Task: estimate the PET-MAD-S 1.6+D3(BJ) (machine-learned potential) result for ordered MoS0.75Se1.25 in P3m1, no. 156 (P3m1 order with 30% unlike pairs).
Answer: total energy with respect to the P3m1 configuration with 15% unlike-atom pairs -1.607 meV/atom